Computed values

Within r2SCAN+rVV10, a free-standing (111) film of 3 cation layers cut from brookite (Pbca) TiO2 (indexed on a 9.2 × 5.4 × 5.1 Å cell, bare) (remark: not checked against measurements) is found to have a longitudinal surface stress along the 7.47 Å edge of the surface cell (negative if compressive) of 0.71 N/m, a surface stress σs perpendicular to the 7.47 Å cell vector (negative if compressive) of -0.62 N/m and a shear surface stress abs(f12) (axis 1 along the 7.47 Å lattice vector) of 0.19 N/m.